DFT results

Formula, Symmetry, System, Method, Lowest ω_opt(Γ) (< 0 if imaginary) [1/cm]
AuAgIn4, P4/mmm, -, r2SCAN, 52.45
CaSc2Rh3, No. 123, -, r2SCAN, 80.60
NbO (niobium monoxide), No. 221, uniaxial strain ε = -0.5% along [111], PET-OMat-S (machine-learned potential), 132.0
MoWO6, P4/n, -, r2SCAN, -185.3
Ti4GaGe, No. 123, -, MACE-MPA-0 (machine-learned potential), 125.1
15R-silicon carbide, No. 160, uniaxial strain ε = +0.8% along [11-20], Tersoff (force field), 176.6
LaPd4Zn, Cmmm, -, HISS, 52.44
RbSeO4, P-1, on the lattice of KSeO4, HSE06, 40.77
Zr2Si (dizirconium silicide), No. 140, constrained to the Zr2Ge lattice, HSE06, 141.0
Sm2ZnIn, No. 123, -, PET-OMat-S (machine-learned potential), 74.92
LaZnSi, No. 187, +3% (0001) biaxial strain, PET-OMAD-S (machine-learned potential), 94.95
PdCo8, No. 139, -, PET-OMat-S (machine-learned potential), 132.9